Simulation summary

| compound | symmetry | case | method | min. optical phonon freq. at Γ (imag. as negative) [cm-1] |
|---|---|---|---|---|
| NaPb | P4/mmm | - | GGA-PBE | 105.9 |
| copper diphosphide | P2_1/c | +2.4% uniaxial strain along [010] | GGA-PBEsol | 92.36 |
| 2H β-gallium selenide | - | -2.25% biaxial strain in the (0001) plane | LDA | 11.81 |
| 1T-titanium diselenide | - | at 4.5 GPa | optB88-vdW | 144.5 |